Computed values

[r2SCAN+D3(BJ)] WMoSe₂Te₂ [P6̄m2], (0001) plane strained biaxially by -2.25% (remark: doubtful): relative permittivity εr (electronic contribution, averaged over directions) = 14.58
[Tersoff (force field)] Si₇C [P4̄3m], uniaxial [001] strain of +1%: total energy per atom referenced to zero strain = 0.641 meV/atom, applied uniaxial stress (σ > 0 for tension) = 1.227 GPa
[WC] In [I4/mmm], at 1 GPa: in-plane ρλ product = 6.600 10⁻¹⁶ Ω m², ρλ along the c-axis = 7.430 10⁻¹⁶ Ω m²
[DFT-LDA] La₄Y₂O₉ [C2/m], +1.6% (001) biaxial strain, out-of-plane dimension fixed: calculated minimum direct band gap = 3.865 eV
[DFT (PBE)] BaNiIn4 [Pmma]: cell length a = 8.638 Å, b-axis lattice constant = 4.395 Å, unit cell dimension c = 8.236 Å
[DFT (PBEsol)] silver [Fm3̄m], external pressure of 1.5 GPa: cell length a = 4.035 Å, density ρ = 10.91 g/cm3, mean nearest-neighbor separation = 2.853 Å, d_min(Ag–first shell) = 2.853 Å, longest Ag bond length in the first coordination shell = 2.853 Å, relative volume change = -1.210 %; vs measured: Ag (cubic close-packed, Fm-3m) at ambient pressure: density = 10.5 g/cm³; Ag (fcc, Fm-3m) at ambient pressure: a = 4.09 Å
[PET-MAD-S 1.6 (machine-learned potential)] GeHf5N8 [Pm]: softest optical mode frequency at q = 0 (negative if unstable) = 58.29 1/cm
[GFN1-xTB (tight binding)] Pb5STe4 [I4/mmm]: elastic constant C44 = 13.46 GPa, Poisson's ratio νH in the Hill approximation = 0.296, polycrystalline longitudinal elastic wave velocity vl = 4.077 km/s, shear sound speed (polycrystalline) = 2.193 km/s, Debye temperature ΘD from the average sound velocity = 237.9 K
[PBE+D3(BJ)] SiSbCl [Ima2], external pressure of 1 GPa: average volume per atom = 24.2 Å^3/atom
[DFT (PBEsol)] hcp magnesium [P6₃/mmc]: density of states N(E) averaged over approximately EF ± 0.2 eV = 0.375 states/eV per atom, Hill-averaged shear modulus GH = 20.22 GPa, Hill Young's modulus EH = 51.54 GPa, ΔE relative to R3̄m = -3.59 meV/atom, Poisson's ratio νH in the Hill approximation = 0.274, polycrystalline longitudinal elastic wave velocity vl = 6.018 km/s; vs measured: shear modulus = 16.5 GPa (298 K), Young's modulus = 44.8 GPa (hcp), Poisson's ratio = 0.291 (A3, 298 K), longitudinal speed of sound = 5790 m/s (ultrasonic)
[BLYP] Ti₂CoCu [P4/mmm], shear strain of +4.5% between the [100] and [001] directions (remark: doubtful): net magnetic moment μ = 0.03 μ_B/atom
[DFT-LDA] Mg₃SeTe₂ [P3m1], (0001) plane strained biaxially by +0.5%: average volume per atom = 30.8 Å^3/atom
[DFT (PBEsol)] Hf₂Zr₃Al [R32]: density of states N(E) averaged over approximately EF ± 0.2 eV = 0.896 states/eV per atom
[rSCAN] lonsdaleite (C) [P63/mmc], +2% biaxial strain in the (0001) plane, other dimensions held: calculated electronic band gap = 3.72 eV; vs measured: unstrained C (diamond, Fd-3m): band gap = 5.47 eV (300 K)
[DFT (PBE)] Ni₃Pd [P6̄m2]: density of states N(E) averaged over approximately EF ± 0.2 eV = 2.129 states/eV per atom, Fermi-surface average of vF = 1.859 10⁵ m/s, spin polarization P close to the Fermi level = -81.62 %, highest spin moment of any atom = 0.733 μB, unscreened plasma energy averaged over polarisation directions = 5.854 eV, in-plane Drude plasma frequency = 5.958 eV
[DFT (PBEsol)] NaLiAs₂Se₄ [Cm], uniaxial [010] strain of -1%: average volume per atom = 22.2 Å^3/atom
[DFT (PBE)] MgSc6HfO12 [C2], -1% biaxial strain in the (001) plane: longest Mg bond length in the first coordination shell = 2.377 Å, strain along the (001) plane normal = 1.384 %
[DFT (PBEsol)] LiW2O6 [Fm-3m]: average volume per atom = 12.5 Å^3/atom
[PBE+D3(BJ)] W₃VS₇Se [P3m1], (0001) plane strained biaxially by -1.2%: cell length a = 3.129 Å, unit cell dimension c = 24.17 Å, density ρ = 7.339 g/cm3, mean nearest-neighbor separation = 2.394 Å, d_min(S–first shell) = 2.336 Å, longest S bond length in the first coordination shell = 2.402 Å
[PET-OMat-S (machine-learned potential)] FeCo4Ni3 [P-4m2]: average volume per atom = 10.9 Å^3/atom
[DFT (PBE)] Ge₅Si₃ [P3m1]: cell length a = 3.978 Å, unit cell dimension c = 13.05 Å, density ρ = 4.154 g/cm3, mean nearest-neighbor separation = 2.426 Å, d_min(Si–first shell) = 2.414 Å, longest Si bond length in the first coordination shell = 2.437 Å
[DFT (r2SCAN)] Ca₇La [P6̄m2], (0001) plane strained biaxially by -3%: density of states N(E) averaged over approximately EF ± 0.2 eV = 1.356 states/eV per atom, total energy per atom referenced to zero strain = 12.21 meV/atom, average in-plane stress (σxx + σyy)/2 (tensile > 0) = -1.577 GPa
[rVV10] L12 La₃In [Pm3̄m]: density of states N(E) averaged over approximately EF ± 0.2 eV = 1.430 states/eV per atom, Fermi-surface average of vF = 2.749 10⁵ m/s, Hill-averaged shear modulus GH = 18.42 GPa, Hill Young's modulus EH = 47.80 GPa, elastic constant C11 = 57.23 GPa, elastic constant C12 = 30.49 GPa
[PET-MAD-S 1.6 (machine-learned potential)] Te₂MoS₉ [Cmmm]: softest optical mode frequency at q = 0 (negative if unstable) = -288.5 1/cm